First-principles data

Co₅Ag₃ (space group P3m1, no. 156), FM ordering
functional: HLE17
total magnetic moment per atom: 1.06 μB per atom

Na₂CdSnSSe₃ (space group Cm, no. 8)
functional: DFT-PBEsol
atomic volume: 29.2 Å3/atom

CrAuPd₆ (space group P4/mmm, no. 123)
functional: PBEsol+DMFT
remark: not the ground state
maximum PM-phase persistent d-shell moment: 4.208 μB
largest instantaneous d-electron local moment: 4.314 μB

Pb₄Po₃Te (space group Pm3̄m, no. 221)
functional: optB88-vdW
calculated Eg^dir: 0.421 eV